When Pd2AgAl (P4/mmm) is calculated with hybrid DFT (HSE06), the volume per atom is 15 Å^3/atom. When MgYNS (P4/mmm) is calculated with DFT (PBEsol), the me* is 0.31 m₀. When Mn3HgTe4 (P1) (uniaxial [010] strain of -3%) is calculated with PBEsol+DMFT, the largest persistent d-electron local moment in the paramagnet is 4.804 μB and the largest unscreened (instantaneous) d-shell local moment is 4.824 μB. We ran DFT (PBEsol) on marcasite-type RuSb2 (Pnnm) (remark: without LO-TO splitting) and found that its ω_max(Γ) is 248 cm⁻¹.